Calculated properties

Formula  Space group  Method  ΔE(VB1–VB2) [eV]
K2LiBaBr5  Cmc2_1, no. 36  r2SCAN+rVV10  0.00
MoO3  Pm-3m, no. 221  DFT-r2SCAN  0.00